Formula & Symmetry & Method & Remark & Maximum zone-center phonon frequency (no LO-TO splitting) [cm-1] \\
\hline
HgCd$_{3}$S$_{3}$Se & R3m & DFT (r2SCAN) & without LO-TO splitting & 291 \\
AuRhO2 & P63/mmc & optB88-vdW & without LO-TO splitting & 619 \\
Si$_{5}$Ge$_{3}$Sn$_{2}$ & R3m & PET-OMat-S (machine-learned potential) & without LO-TO splitting & 469 \\
CuNiZn$_{2}$ & P4/mmm & DFT (r2SCAN) & without LO-TO splitting & 246 \\